Crystal	Symmetry	Case	Theory	Remark	Principal ¹⁷O hyperfine value (smallest in size) [MHz]	Principal ¹⁷O hyperfine value (middle in size) [MHz]	Principal ¹⁷O hyperfine value (largest in size) [MHz]	Core-polarization part of the isotropic ¹⁷O hyperfine coupling [MHz]
monoclinic ZrO2	P21/c	Se on O's site, charge +1, spin 1/2, on the O site with 3 Zr at a mean 2.09 Å, about C1 symmetry, nucleus: O with 3 Zr at 2.06 to 2.27 Å, 2.42 Å from the atom with the most spin	HSE06	this charge is never the stable one	-11.0	-11.6	-122	31.9
hafnia	#29	complex of Ti incorporated on the Hf sublattice and Zr incorporated on the Hf sublattice, charge -1, spin 1/2, about C1 symmetry, nucleus: O with 3 Hf at 2.09 to 2.20 Å and 1 Ti at 2.18 Å, 2.18 Å from the atom with the most spin	HSE06	the electron may be partly the host's own	-2.27	3.42	4.31	0.30
monoclinic gallium(III) oxide	-	Cd incorporated on the Ga sublattice, charge 0, spin 1/2, on the Ga site with 6 O at a mean 2.00 Å, about C1 symmetry, nucleus: O with 2 Ga at 1.88 to 2.02 Å and 1 Cd at 2.17 Å, with the most spin	HSE06	-	44.3	45.5	-203	71.1
cubic yttria	-	complex of Si incorporated on the Y sublattice and Si incorporated on the Y sublattice, charge +1, spin 1/2, on the Y site with 6 O at a mean 2.28 Å and the Y site with 6 O at a mean 2.28 Å, about C1 symmetry, nucleus: O with 4 Y at 2.20 to 2.33 Å, 3.99 Å from the atom with the most spin	HSE06	this charge is never the stable one	-10.9	-11.3	-18.6	1.51
wurtzite zinc oxide	-	complex of Cu incorporated on the Zn sublattice and Mg incorporated on the Zn sublattice, charge 0, spin 1/2, about C1 symmetry, nucleus: O with 1 Cu at 1.89 Å and 3 Zn at 1.99 Å, 1.89 Å from the atom with the most spin	HSE06	-	-22.4	-22.5	-73.3	13.4
rutile SnO2	P42/mnm	Cr on Sn's site, charge +2, spin 1, about C2v symmetry, nucleus: O with 2 Sn at 2.21 Å and 1 Cr at 2.26 Å, 2.26 Å from the atom with the most spin	HSE06	-	38.9	39.6	-161	58.1
alpha-aluminum oxide	-	complex of La incorporated on the Al sublattice and a Cu interstitial defect, charge 0, spin 1/2, about C1 symmetry, nucleus: O with 4 Al at 1.85 to 1.99 Å, 2.4 Å from the atom with the most spin	HSE06	this charge is never the stable one	-62.2	-62.5	-86.2	5.43
HfZrO4	Pc	Ti on Hf's site next to interstitial H, polar orthorhombic phase, Hf and Zr in alternate (001) planes, charge 0, spin 1/2, about C1 symmetry, nucleus: O with 1 Ti at 2.08 Å, 2 Zr at 2.12 to 2.23 Å and 1 Hf at 2.22 Å, 2.08 Å from the atom with the most spin	HSE06	-	-0.63	3.81	4.53	-0.38
hexagonal lanthana	#164	Ni incorporated on the La sublattice, charge -2, spin 1/2, about C1 symmetry, nucleus: O with 1 Ni at 1.94 Å and 3 La at 2.37 to 2.43 Å, 1.94 Å from the atom with the most spin, mean of 2 alike	HSE06	-	-0.28	-2.14	-9.13	0.10
rutile TiO2	P42/mnm	Ir on Ti's site, charge +3, spin 1, about D2h symmetry, nucleus: O with 3 Ti at 1.93 to 2.01 Å, 3.5 Å from the atom with the most spin, mean of 4 alike	HSE06	the ground state is unsure	0.18	0.52	-3.15	1.00
argutite (germania)	-	Zn incorporated on the Ge sublattice, charge +1, spin 3/2, about C2h symmetry, nucleus: O with 2 Ge at 1.93 to 1.95 Å and 1 Zn at 2.06 Å, with the most spin, mean of 2 alike	HSE06	-	24.2	24.6	-100	35.6
HfSiO4	I41/amd	La on Hf's site next to La on Hf's site, charge 0, spin 1, about C1 symmetry, nucleus: O with 1 Si at 1.65 Å and 1 Hf at 2.09 Å, with the most spin	HSE06	the defect's images may have set the spin's place	18.5	19.0	-120	39.1